{"compound": "gaseous n-Si4H10", "system": "name: tetrasilane", "method": "PBE0-D3(BJ)//ωB97X-D3(BJ)", "remark": "this method's mean absolute error is over its lab check's limit", "adiabatic electron affinity [eV]": 0.26}
{"compound": "Ta(NH₃)F₅* → Ta(NH₂)(HF)F₄* on the N-terminated ε-TaN(10-11) surface", "method": "RPBE//rev-vdW-DF2", "remark": "the barrier may be far too high, as the path may not begin at the reactant's lowest pose; only an estimate, as no saddle converged", "activation barrier relative to the adsorbed reactant [eV]": 2.52}
{"compound": "gas-phase CF₃ elimination from AsH(CF₃)⁻ yielding AsH⁻", "method": "ωB97M-V//ωB97X-D3(BJ)", "remark": "not checked against measurements", "dissociation energy D_0 [eV]": 3.46}
{"compound": "gas-phase ligand exchange between NbCl₅ and Al(CH₃)₃ to form Nb(CH₃)Cl₄ and Al(CH₃)₂Cl", "method": "ωB97X-D3(BJ)", "ΔS_rxn at 298 K and 1 bar [J/(mol K)]": 17.5, "ΔZPE_rxn [kJ mol⁻¹]": 2.8}
{"compound": "C–O bond scission in CO* to give C* + O* on the Ru(0001) surface precovered with 9.8 CO/nm²", "system": "cell cross-section 1.02 nm^2", "method": "harmonic transition-state theory on RPBE//rev-vdW-DF2", "decadic logarithm of the forward rate coefficient in s⁻¹ at 200 °C": -16.3, "decadic logarithm of the forward rate coefficient in s⁻¹ at 300 °C": -11.3, "decadic logarithm of the forward rate coefficient in s⁻¹ at 400 °C": -7.8, "log10 of the reverse rate constant in s⁻¹ at 300 °C, per site at unit coverages": -3.3, "log10 of the reactive sticking probability at 300 °C, assuming no blocking by the layer": -19.6}
{"compound": "Sn-substitutional Cd in freestanding ML 1T-SnS₂", "method": "HSE06", "remark": "not checked against measurements", "formation energy when neutral (from hcp Cd and α-Sn) [eV]": 1.77}
{"compound": "layer of Zn adatoms on the (111) surface of Ni", "system": "cell cross-section 0.85 nm^2", "method": "harmonic free energies on rev-vdW-DF2", "remark": "not checked against measurements; rough, and ignores reactions", "equilibrium coverage (400 °C, under 10 Pa of Zn) [per nm²]": 14.2}
{"compound": "gas-phase reaction [Ag(iPr-fmd)]2 → 2 Ag(iPr-fmd)", "system": "iPr-fmd: N,N'-diisopropylformamidinato", "method": "a collision-limit estimate on ωB97M(2)//PBE0-D3(BJ)", "remark": "not checked against measurements", "log10(k∞,max/s⁻¹) at 200 °C": -19.4, "log10(k∞,max/s⁻¹) at 300 °C": -12.4, "log10(k∞,max/s⁻¹) at 400 °C": -7.4}
{"compound": "β-Si₃N₄(0001) surface with 6.0 NH₂ groups and 6.0 NH groups per nm²", "system": "etch step (*N)2SnF2 + HCl(g) → (*N)SnClF2 + *NH (HCl breaking the Sn-N back bond; once the site has reacted with 1 HF; Sn in place of the reacting Si atom; the site also has a dative bond to *NH2), supercell cross-section 1.50 nm²", "method": "transition-state theory on r²SCAN+rVV10", "remark": "this method missed its lab check on barriers; a higher saddle may lie on the way; a lower adsorbed state, with the proton already passed, may exist; a proton is already shared or passed in the adsorbed state", "common logarithm of the rate coefficient in s⁻¹ for crossing the barrier from the adsorbed state at 25 °C": -35.3, "common logarithm of the rate coefficient in s⁻¹ for crossing the barrier from the adsorbed state at 250 °C": -14.8, "common logarithm of the rate coefficient in s⁻¹ for crossing the barrier from the adsorbed state at 600 °C": -3.7}
{"compound": "the gas-phase dissociation BFCl2⁺ → BCl2 + F⁺", "method": "ωB97M-V//ωB97X-D3(BJ)", "remark": "not checked against measurements", "dissociation energy D_0 [eV]": 12.88}
{"compound": "clean Si(001)-2×1, with its top layer of Ge", "system": "reaction GaCH3(g) → GaCH3* (adsorption of a growth species), slab area 2.36 nm² per cell", "method": "HSE06-D3(BJ)//r²SCAN+rVV10", "remark": "not checked against measurements", "adsorption energy (negative if bound) [eV]": -2.23}
{"compound": "InGaZnO₄ (amorphous, low density, 5.24 g/cm³)", "system": "In atom (bonded to 5 O; 3.73 Å from the defect) at an O vacancy holding one H (charge +1; as H on metal; the missing O was bonded to 2 Ga and 1 Zn; nearest metals Ga at 1.8 Å, Ga at 2.1 Å, Zn at 2.7 Å, In at 3.6 Å and In at 3.9 Å)", "method": "LAK on r²SCAN geometries", "remark": "such values missed their lab check, which had only other elements; a learned potential made the glass", "indium-115 quadrupolar coupling C_Q [MHz]": 193}
{"compound": "gas-phase reaction TaCl4(NiPr2) → TaHCl4 + iPrN=CMe2", "method": "r²SCAN-D4//PBE0-D3(BJ)", "remark": "not checked against measurements", "ΔH_298K for the reaction [kJ mol⁻¹]": 181.0}
{"compound": "gas-phase reaction [Ag(NEtMe)]2 → 2 Ag(NEtMe)", "method": "r²SCAN-D4//PBE0-D3(BJ)", "remark": "not checked against measurements", "Δ_dissH(298 K) [kJ mol⁻¹]": 191.3}
{"compound": "oxidation of the Ge–H bond in the Ge cluster model Ge(GeH₃)F₂-H by H₂O₂ in aqueous solution", "system": "explicit solvation by 3 extra waters, 1 molar etchant, oxidation in more than one elementary step", "method": "ωB97M-V/C-PCM//B3LYP-D4", "remark": "this method missed its lab check; the change with temperature is unreliable; probably too high, as this functional overestimates saddles with a long O-O bond; ωB97M-V's barriers for Ge and SiGe are far above those from measured etch rates", "common logarithm of the transition-state theory (TST) rate per bond per second in 1 molar etchant at 80 °C": -8.8}
{"compound": "wurtzite gallium mononitride", "system": "Pt at an interstitial site, charge state 0", "method": "r2SCAN", "remark": "such values missed their lab check", "initial-state N 1s core-level binding energy shift relative to the pristine crystal for an atom 3.4 Å from the defect center (higher value of 2 inequivalent site types at that distance) [eV]": 0.27, "initial-state chemical shift of the nitrogen 1s binding energy for one atom 3.5 Å from the centre of the defect, referenced to the perfect lattice [eV]": 0.12}
{"compound": "CHCHCHCHC(ads) on TiSi(210) (Si-term., b < c < a)", "method": "RPBE//rev-vdW-DF2", "remark": "the same calculation in rev-vdW-DF2 missed its lab check", "E_f (vs. CH₄(g), H₂(g)) [eV]": 6.99}
{"compound": "gas-phase dissociative electron attachment e⁻ + Ni(CO)2(NMe3) → Ni(CO)2⁻ + NMe3", "method": "PBE0-D3(BJ)//ωB97X-D3(BJ)", "remark": "not checked against measurements; the double hybrid and the other functionals disagree", "0 K thermochemical threshold energy [eV]": 0.34}
{"compound": "bare Ir(111) slab", "system": "C atom (bonded to H, 2 C and Hf; one of 5 alike) of intact adsorbed HfCp(NMe2)3, adsorption density 0.98 nm⁻²", "method": "PBEsol ΔSCF on r²SCAN+rVV10 geometries", "remark": "its lab check passed, but had no case like this; the hole is probably overscreened in this small cell; a charge-transfer final state, so the main line may lie higher", "C 1s binding energy (referenced to the Fermi level, calibrated to one measured line) [eV]": 285.06}
{"compound": "amorphous InGaZnO_x (In/Ga/Zn molar ratio 3/1/2)", "system": "O atom (bonded to 1 In and 3 Zn; 3.95 Å from the defect) at an O vacancy (charge 0; the missing O was bonded to 1 In, 1 Ga and 2 Zn; nearest metals Ga at 1.8 Å, Zn at 1.9 Å, Zn at 2.4 Å, In at 2.5 Å and In at 3.4 Å)", "method": "r2SCAN", "remark": "not checked against measurements; a learned potential made the glass; with the core hole its sign may differ", "initial-state chemical shift of the O 1s binding energy from its mean in the defect-free film [eV]": 0.47, "initial-state O 1s core-level shift (CLS) from the same atom's binding energy in the pristine structure [eV]": 0.15}
{"compound": "Lu-doped ZnO (P63mc, 6.25% of Zn sites substituted, 2.6×10²¹ cm⁻³)", "system": "neutral dopants in a periodic supercell, undoped r2SCAN lattice parameters, without SOC", "method": "HSE06 on r²SCAN geometries", "remark": "this method missed its lab check", "calculated dopant-induced band-gap change ΔEg between host-derived band edges [eV]": -0.236}
{"compound": "AlSb", "space_group": "F-43m", "system": "vacancy on Al's site, charge -3, no free-carrier scattering, 1e20 defects/cm³, 300 K, relaxation-time approximation", "method": "PBEsol (partly with r²SCAN force constants) + T-matrix and Boltzmann transport", "remark": "the same calculation in r2SCAN missed its lab check on dopants that give free carriers; the defect's scattering is probably a little low; the change in the bonds probably reaches beyond the atoms calculated; from a small supercell, whose images affect the defect strongly; a lower structure may have been missed; this charge state may not be the stable one", "ν at 50% cumulative κL [THz]": 0.84, "Λph at 50% cumulative κph [nm]": 530}
{"compound": "C15 Be₂Ta", "system": "after r2SCAN structural relaxation", "method": "HSE06 + Boltzmann transport with a constant mean free path", "remark": "the same calculation in r2SCAN missed its lab check; the mean Hall coefficient's sign depends on the scattering that is assumed", "295 K ordinary Hall coeff. (low field, − for electrons, + for holes) [×10⁻¹⁰ m³/C]": -1.13}
{"compound": "HfO₂, tetragonal, S.G. P42/nmc, cation sites 12.5% La and 6.25% W", "system": "stress-free, Hf₂₆La₄W₂O₆₄ SQS supercell, one configuration", "method": "LDA", "remark": "the same calculation in r2SCAN+rVV10 missed its lab check; the tetragonal cell is distorted, and is tetragonal only on average", "average low-frequency dielectric constant at constant strain": 35.9, "lowest principal clamped static permittivity ε^S": 23.9, "middle eigenvalue of the static dielectric tensor at fixed strain": 37.7, "ε_max^S (static, largest principal value)": 46.0}
{"compound": "tetragonal (P42/nmc) Hf0.75Zr0.25O2 with Sr on 3.12% of the cation sites and compensating vacancies on 1.56% of the O sites", "system": "stress-free, one quasi-random Hf23Zr8SrO63 cell", "method": "r²SCAN+rVV10", "remark": "the tetragonal cell is distorted, and is tetragonal only on average", "ECN of Sr": 7.8, "mean interatomic distance from Sr to its bonded neighbors [Å]": 2.511, "ECN of Hf": 6.8, "mean interatomic distance from Hf to its bonded neighbors [Å]": 2.136, "ECN of Zr": 6.7, "mean interatomic distance from Zr to its bonded neighbors [Å]": 2.152}
{"compound": "Si-H scission by OH⁻ (aq., Si(GeH₃)F₂-H cluster for SiGe)", "system": "associative pathway, 3 additional explicit waters, etchant concentration 1 mol/L", "method": "DLPNO-CCSD(T)/CBS//B3LYP-D4 plus ωB97M-V/SMD solvation", "remark": "this method missed its lab check", "ΔG(separated reactants → reactant complex) at 25 °C [kJ mol⁻¹]": 36.0, "relative Gibbs energy of intermediate 1 (adduct, 25 °C, separated reactants = 0) [kJ mol⁻¹]": -52.3, "relative free energy of TS2 at 25 °C (Si-H cleavage, separated reactants taken as zero) [kJ mol⁻¹]": 27.9, "free energy of intermediate 2, with the bond cleaved and a new group on the centre, relative to the isolated reactants at 25 °C [kJ mol⁻¹]": 23.4, "Gibbs free energy of the product complex relative to the separated reactants at 25 °C [kJ mol⁻¹]": -142.7}
{"compound": "gaseous trimethylindium (InMe3)", "system": "In atom (bonded to 3 C), isolated, in vacuum", "method": "r²SCAN ΔSCF on r²SCAN+rVV10 geometries", "remark": "its lab check passed, but lacked some of these elements; its calibration, in a metal, may not carry over", "In 3d5/2 binding energy (referenced to the vacuum level, calibrated to one measured line) [eV]": 450.49}
{"compound": "O vacancy occupied by a single H atom in amorphous In-Ga-Zn-O (In:Ga:Zn = 4:1:1)", "system": "averaged over 3 sites with neighbourhood 3 In + 1 Ga", "method": "HSE06", "remark": "a learned potential made the glass; not checked against measurements; in r2SCAN it would probably ionise first at some sites", "minimum single-hop migration barrier of H among metal sites, q = +1 [eV]": 1.47}
{"compound": "Ta in place of one Si atom 1.5 Å below the Si-terminated CoSi2(111) surface", "method": "BEEF-vdW on rescaled rev-vdW-DF2 geometries", "remark": "the same calculation in rev-vdW-DF2 missed its lab check on pure metals; the thin clean slab is slightly more stable with its upper planes slid", "substitution energy E_sub (Ta on the Si site, elemental solid reference states) [eV]": 0.58, "energy of segregation from the corresponding site 6.1 Å deep to this site (negative if favorable) [eV]": 0.01}
{"compound": "transition state for gas-phase ligand exchange between MoO₂Br₂ and Zn(C₂H₅)₂ to give MoO₂(C₂H₅)Br and Zn(C₂H₅)Br", "system": "on the singlet surface", "method": "ωB97X-D3(BJ)", "Zn···Br separation in the nascent bond [Å]": 3.01, "MBO of the forming Zn–Br bond": 0.06}
{"compound": "tetragonal Ni₁₂P₅", "method": "optB88-vdW//rev-vdW-DF2", "remark": "not checked against measurements; has imaginary modes", "ΔfH at T = 298 K, harmonic, referenced to Ni(s) + black P [eV per atom]": -0.427}
{"compound": "clean hexagonal La₂O₃(0001) surface", "system": "reaction La* + Hacac(g) → La(acac)* + H* (on O) at a top La atom (originally bonded to 6 O), 1.20 nm^2 surface supercell", "method": "rev-vdW-DF2//r²SCAN+rVV10", "remark": "not checked against measurements", "ligand-uptake reaction energy [eV]": -1.58}